First-principles data

Within HSE06 hybrid DFT, interstitial Mg (Mgᵢ) in AlGaSb₂ (No. 115) (chemically ordered alloy) (remark: the guest may have taken a host atom's site) is found to have a distance from the Mg atom to its nearest neighbour, Sb (charge 0) of 2.67 Å.